We ran rev-vdW-DF2 on a 5-atom rhenium nucleus on the graphene surface (adsorbed without reacting with the surface) (remark: the same calculation in r2SCAN+rVV10 missed its lab check) and found that its energy of the heaped or upright form less the flat-lying form is -2.08 eV.